Calculated properties

According to PBE0-D3(BJ)//ωB97X-D3(BJ), gaseous CoOF⁺ (quartet, cation of: fluorooxocobalt) (remark: a ground state's spin is unsure) has an electronic energy of the S = 5/2 state relative to the S = 3/2 state of 0.05 eV.

According to B2GP-PLYP-D3(BJ)//ωB97X-D3(BJ), the gas-phase dissociative electron attachment e⁻ + IrCp(CO)(NH3) → Ir(CO)(NH3)⁻ + Cp (remark: not checked against measurements) has an E$_{th}$ (thermochemical, 0 K) of 2.30 eV.

At the r²SCAN with half a core hole level, an O atom (neighbours Ga at 1.88 Å (which has 4 O), In at 2.09 Å (5 O), In at 2.18 Å (5 O), In at 2.58 Å (6 O); 2.48 Å from the defect) at an O vacancy (charge +2; the missing O was bonded to 3 In; nearest metals In at 2.3 Å, In at 2.3 Å, In at 2.5 Å, In at 3.1 Å and In at 3.2 Å) in amorphous indium gallium zinc oxide with an atomic ratio of In:Ga:Zn = 10:1:1 (broadening width 1 eV, energies corrected to reproduce the experimental peak in ZnO) (remark: such values missed their lab check; a learned potential made the glass) shows an E$_{onset}$ (O K-edge, σ = 0.25 Mb) of 531.56 eV, an O K-edge XAS centroid (528–548 eV) of 538.66 eV, an O K-edge XAS peak position (1st of 3 peaks) of 534.3 eV, an O K-edge absorption peak energy (2nd of 3 peaks) of 537.6 eV and an energy of the 3rd of 3 peaks in the O K-edge XAS spectrum of 545.8 eV.

At the ωB97M(2) with measured sublimation enthalpies level, molybdenum deposition via MoCl$_4$(g) → Mo(s) + 2 Cl$_2$(g) (remark: the same calculation in ωB97M-V missed its lab check) shows an enthalpy of reaction at 298 K of 3.64 eV.

According to PBE0-D3(BJ) on r²SCAN+rVV10 geometries, one NH3 molecule in organosilicate glass (SiCOH) with one methyl group to three Si (modelled as Si30C10O55H30) (at one cell's lowest site, centred 2.68 Å from the nearest atom of the undisturbed glass, closest contact H to H 2.51 Å) (remark: not checked against measurements; the glass is a bond-switching model) has a solution energy E$_{sol}$ (gas-phase reference, negative = bound) of -0.44 eV.

According to harmonic transition-state theory on r²SCAN+rVV10//rev-vdW-DF2, AlH(CH$_3$)I_ads → Al(CH$_3$)I_ads + H_ads on aluminum-terminated theta-phase CuAl$_2$(001) (remark: the same calculation in rev-vdW-DF2 missed its lab check on barriers) has a log10 k$_{fwd}$ (s⁻¹) at 200 °C of 7.6, a log10 k$_{fwd}$ (s⁻¹) at 300 °C of 8.6, a log10 k$_{fwd}$ (s⁻¹) at 400 °C of 9.3, a log10 of the reverse rate coefficient in s⁻¹ per surface site at 300 °C, for unit coverages of the reacting species of 11.4 and a log₁₀ of the surface reaction probability per collision from the gas phase at 300 °C of 0.0.

At the B3LYP-D4/C-PCM level, the aqueous W–O cleavage reaction between NH$_2$OH (reacting at its O site) and WO$_2$(OH)-OWO$_2$OH (a molecular model of WO$_3$) (3 additional explicit waters, etchant concentration 1 mol/L, via initial coordination of the entering group to the metal) (remark: this method missed its lab check; rough, as its top isn't a saddle; B3LYP-D4 and ωB97M-V disagree, so the saddle may be misplaced; the metal has fewer neighbors than in many solids, so may react far more easily than its film; the metal may hold too few waters; ωB97M-V's barriers on metals are below measured ones; forms with a further bridge, which can be much lower, were left out) shows a ΔG at 25 °C from the lower to the upper of the two points defining the ωB97M-V barrier of 37.9 kJ mol⁻¹.

According to ωB97M(2)//PBE0-D3(BJ), the gas-phase reaction Rh(CH2CHCHCH2)Cp → RhCp + CH2CHCHCH2 (remark: not checked against measurements) has a reaction enthalpy at 298 K of 366.3 kJ mol⁻¹.